First-principles data

With RPBE, we obtain for Ti substituting for Si at the Σ5 (310)[001] symmetric tilt grain boundary in fluorite CoSi2 (one solute atom per 0.89 nm²) (remark: not checked against measurements; the solute relaxes over 1 Å off that site) a solute segregation energy to the energetically preferred site from a substitutional site in bulk CoSi₂ (negative if bound) of -1.10 eV.